vanadium diarsenide in No. 140, NM calculation / r2SCAN / mass per unit volume: 7.12 g/cm3 / E<sub>coh</sub>: 3.76 eV per atom / electronic density of states at the Fermi level N(E<sub>F</sub>): 0.692 per eV per atom
Ti4W5Re3Au3 in I4mm / r2SCAN / mass per unit volume: 15.77 g/cm3 / energy above the convex hull of competing phases: 99 meV/atom / E<sub>coh</sub>: 6.34 eV per atom / electronic density of states at the Fermi level N(E<sub>F</sub>): 0.71 per eV per atom
Re<sub>2</sub>V<sub>2</sub>TaHf in No. 44 / r2SCAN / mass per unit volume: 14.39 g/cm3 / energy above the convex hull of competing phases: 31 meV/atom / E<sub>coh</sub>: 6.86 eV per atom / electronic density of states at the Fermi level N(E<sub>F</sub>): 0.53 per eV per atom
Sc<sub>2</sub>Pr<sub>2</sub>SrO<sub>7</sub> in No. 36 / r2SCAN+rVV10 / mass per unit volume: 5.68 g/cm3 / energy above the convex hull of competing phases: 14 meV/atom
Mg19Al6O28 in R-3m, no spin / r2SCAN / mass per unit volume: 3.60 g/cm3 / E<sub>coh</sub>: 5.56 eV per atom
Bi8Sc7Ir(BO3)16 in R-3 / r2SCAN / mass per unit volume: 5.70 g/cm3 / energy above the convex hull of competing phases: 9 meV/atom / E<sub>coh</sub>: 6.14 eV per atom
CdTb<sub>2</sub>S<sub>4</sub> in No. 227 / r2SCAN / mass per unit volume: 5.17 g/cm3 / energy above the convex hull of competing phases: 6 meV/atom; vs observed: CdTb2S4 (Th3P4 type, I-43d): density 5.89 g/cm³ (calculated from lattice parameter)
Os<sub>3</sub>Zr<sub>3</sub>GeP<sub>2</sub> in No. 189 / r2SCAN / mass per unit volume: 11.44 g/cm3 / energy above the convex hull of competing phases: -5 meV/atom / E<sub>coh</sub>: 6.72 eV per atom / electronic density of states at the Fermi level N(E<sub>F</sub>): 0.43 per eV per atom
Zr<sub>4</sub>SiCN<sub>4</sub> in No. 160 / r2SCAN / mass per unit volume: 6.47 g/cm3 / energy above the convex hull of competing phases: 78 meV/atom / E<sub>coh</sub>: 6.97 eV per atom / electronic density of states at the Fermi level N(E<sub>F</sub>): 0.07 per eV per atom
Sn<sub>6</sub>HgCa<sub>21</sub>Te<sub>28</sub> in No. 148 / r2SCAN / mass per unit volume: 4.85 g/cm3 / energy above the convex hull of competing phases: 37 meV/atom / E<sub>coh</sub>: 3.74 eV per atom
Al<sub>2</sub>MgCaLi<sub>2</sub>N<sub>4</sub> in No. 14 / r2SCAN / mass per unit volume: 2.82 g/cm3 / energy above the convex hull of competing phases: 42 meV/atom / E<sub>coh</sub>: 4.47 eV per atom
Li3Mg22TiGe13 in R3 / r2SCAN / mass per unit volume: 3.12 g/cm3 / energy above the convex hull of competing phases: 27 meV/atom / E<sub>coh</sub>: 2.85 eV per atom / electronic density of states at the Fermi level N(E<sub>F</sub>): 0.25 per eV per atom
AlZn<sub>16</sub>Cd<sub>15</sub>PTe<sub>31</sub> in No. 8 / HSEsol / mass per unit volume: 5.76 g/cm3 / energy above the convex hull of competing phases: 23 meV/atom
MnAl in Pnma, no spin / r2SCAN / mass per unit volume: 5.60 g/cm3 / E<sub>coh</sub>: 3.28 eV per atom / electronic density of states at the Fermi level N(E<sub>F</sub>): 0.939 per eV per atom; vs observed: MnAl (τ (L1_0), P4/mmm): density 5.2 g/cm³
SrHfN2 in P4/nmm / r2SCAN / mass per unit volume: 7.33 g/cm3 / E<sub>coh</sub>: 6.05 eV per atom
GaNiCa in No. 194 / r2SCAN / mass per unit volume: 4.66 g/cm3 / E<sub>coh</sub>: 3.56 eV per atom / electronic density of states at the Fermi level N(E<sub>F</sub>): 0.657 per eV per atom
K3LiCaCl6 in R-3c / r2SCAN+rVV10 / mass per unit volume: 2.16 g/cm3 / energy above the convex hull of competing phases: 34 meV/atom / E<sub>coh</sub>: 3.70 eV per atom
ZnIr<sub>2</sub>Co in No. 225 / r2SCAN / mass per unit volume: 15.78 g/cm3 / energy above the convex hull of competing phases: 110 meV/atom / E<sub>coh</sub>: 5.12 eV per atom / electronic density of states at the Fermi level N(E<sub>F</sub>): 0.82 per eV per atom
Mo<sub>8</sub>TiAl<sub>7</sub>O<sub>24</sub> in No. 6 / r2SCAN+U / mass per unit volume: 4.76 g/cm3 / energy above the convex hull of competing phases: 105 meV/atom
Ca3Lu3Ni16Ge7 in R3m / r2SCAN / mass per unit volume: 8.43 g/cm3 / energy above the convex hull of competing phases: 51 meV/atom / E<sub>coh</sub>: 4.62 eV per atom / electronic density of states at the Fermi level N(E<sub>F</sub>): 0.65 per eV per atom
GaVO4 in P3121 / r2SCAN / mass per unit volume: 3.30 g/cm3 / energy above the convex hull of competing phases: 20 meV/atom / E<sub>coh</sub>: 5.46 eV per atom
AgCu<sub>3</sub>Ba<sub>2</sub> in No. 44 / r2SCAN / mass per unit volume: 6.13 g/cm3 / energy above the convex hull of competing phases: 53 meV/atom / E<sub>coh</sub>: 3.16 eV per atom / electronic density of states at the Fermi level N(E<sub>F</sub>): 0.47 per eV per atom
Lu<sub>2</sub>SrS<sub>4</sub> in No. 63 / r2SCAN+rVV10 / mass per unit volume: 5.78 g/cm3 / energy above the convex hull of competing phases: 21 meV/atom / E<sub>coh</sub>: 5.76 eV per atom; vs observed: Lu2SrS4 (CaFe2O4 type, Pnma): density 5.84 g/cm³ (X-ray density)
Cr<sub>3</sub>Al<sub>4</sub>Cd<sub>2</sub>Te<sub>12</sub> in No. 164 / r2SCAN+rVV10 / mass per unit volume: 5.68 g/cm3 / energy above the convex hull of competing phases: 59 meV/atom / E<sub>coh</sub>: 3.27 eV per atom / electronic density of states at the Fermi level N(E<sub>F</sub>): 0.18 per eV per atom
AgZn2InS4 in I-4 / r2SCAN / mass per unit volume: 4.57 g/cm3 / energy above the convex hull of competing phases: 13 meV/atom / E<sub>coh</sub>: 3.26 eV per atom
Pt<sub>2</sub>VN in No. 160 / r2SCAN / mass per unit volume: 15.63 g/cm3 / energy above the convex hull of competing phases: 81 meV/atom / E<sub>coh</sub>: 5.80 eV per atom / electronic density of states at the Fermi level N(E<sub>F</sub>): 0.84 per eV per atom
MoZr<sub>17</sub>O<sub>18</sub> in No. 189 / r2SCAN / mass per unit volume: 6.95 g/cm3 / E<sub>coh</sub>: 7.05 eV per atom / electronic density of states at the Fermi level N(E<sub>F</sub>): 0.204 per eV per atom
Ba6Sr20MgO26 in Cm / r2SCAN / mass per unit volume: 5.12 g/cm3 / energy above the convex hull of competing phases: 63 meV/atom / E<sub>coh</sub>: 5.15 eV per atom
ScPt2Al in Fm-3m / PBEsol / mass per unit volume: 12.17 g/cm3 / energy above the convex hull of competing phases: 60 meV/atom / electronic density of states at the Fermi level N(E<sub>F</sub>): 0.44 per eV per atom
Li8Ga in I4/mmm / r2SCAN / mass per unit volume: 1.25 g/cm3 / energy above the convex hull of competing phases: 17 meV/atom / E<sub>coh</sub>: 1.81 eV per atom / electronic density of states at the Fermi level N(E<sub>F</sub>): 0.44 per eV per atom
AcAg16Ga8Al7Se32 in P-4 / HSEsol / mass per unit volume: 5.51 g/cm3 / energy above the convex hull of competing phases: 31 meV/atom
rubidium hexatitanate in No. 12 / r2SCAN / mass per unit volume: 4.05 g/cm3 / energy above the convex hull of competing phases: -15 meV/atom / E<sub>coh</sub>: 6.35 eV per atom